First-principles data

With DFT (r2SCAN), we obtain for Cs6OSe2 (space group P-3m1) a calculated band gap of 2.2 eV.
With hybrid DFT (HSE06), we obtain for monoclinic Zn4SiGe3O12 (space group Cm) a calculated band gap of 4.7 eV.
With hybrid DFT (HSE06), we obtain for tetragonal Ag2MgSnS4 (space group I-42m) a calculated band gap of 1.7 eV.
Calculations on orthorhombic AlBiTe (space group Cmc2_1) (lattice fixed to that of AlBiSe) with hybrid DFT (HSE06) yield a calculated band gap of 0.0 eV.
Calculations on A-type Gd2O3 (+0.8% (11-20) biaxial strain) with hybrid DFT (HSE06) (remark: doubtful: the k-points may have missed a band edge, or a crossing of bands) yield a calculated band gap of 5.6 eV. Experiment gives unstrained Gd2O3 (cubic, Ia-3) a band gap of 5.4 eV.
With DFT (r2SCAN), we obtain for rhombohedral HfZr2Co9 (space group R-3m) (-1% (0001) biaxial strain) a calculated band gap of 0.0 eV.
With hybrid DFT (HSE06), we obtain for rhombohedral In7GaP5Sb3 (space group R3m) (lattice fixed to that of In7GaAs5Sb3) a calculated band gap of 0.0 eV.
Calculations on K3Na2AuO2Te (space group P-4m2) (+1% biaxial strain in the (001) plane) with hybrid DFT (HSE06) yield a calculated band gap of 2.6 eV.
With DFT (r2SCAN), we obtain for Ca3MgMo4O16 (space group C2) (+3% shear strain between [001] and [010]) a calculated band gap of 3.2 eV.
With hybrid DFT (HSE06), we obtain for rhombohedral SrMg2Sb2O8 (space group R-3) a calculated band gap of 3.7 eV.
Calculations on Ba4Pt (space group Pm-3m) with r²SCAN+rVV10 yield a calculated band gap of 0.0 eV.
With DFT (PBEsol), we obtain for cubic MgLaYAl (space group F-43m) a calculated band gap of 0.0 eV.
With DFT (r2SCAN), we obtain for cubic Pt7Pd (space group Fm-3m) (3 GPa) a calculated band gap of 0.0 eV.
With hybrid DFT (HSE06), we obtain for orthorhombic Hf2ZrGeO8 (space group Cmmm) a calculated band gap of 4.2 eV.
With hybrid DFT (HSE06), we obtain for cubic LiNbRuPb (space group F-43m) a calculated band gap of 1.1 eV.
Calculations on Y3Pd2Al7 (space group R-3m) (-1% uniaxial strain along [0001]) with rMS-RPBEl yield a calculated band gap of 0.0 eV.
With HSEsol, we obtain for orthorhombic VPt3 (space group Pmmn) (lattice fixed to that of NbPt3) a calculated band gap of 0.0 eV.
With vdW-DF, we obtain for InZnI3 (space group C2/m) a calculated band gap of 2.8 eV.
Calculations on C8O4S2 (space group Pca21) with rVV10 yield a calculated band gap of 1.3 eV.
With DFT (r2SCAN), we obtain for MgHg7S4Se4 (space group P3m1) (+1.2% biaxial strain in the (11-20) plane) a calculated band gap of 0.0 eV.
Calculations on Mg2BeCd3Se6 (space group P3m1) with GLLB-SC yield a calculated band gap of 2.1 eV.
Calculations on trigonal In5Ga2SbN8 (space group P3m1) with TPSS yield a calculated band gap of 0.0 eV.
With hybrid DFT (HSE06), we obtain for AgC2N3 (space group Pnma) (-1.2% biaxial strain in the (100) plane) a calculated band gap of 4.8 eV.
With hybrid DFT (HSE06), we obtain for monoclinic Ge6S3Se2Te (space group Cm) (-2.4% (001) biaxial strain) (remark: doubtful: the gap is so narrow that the bands may be crossed or inverted) a calculated band gap of 0.1 eV.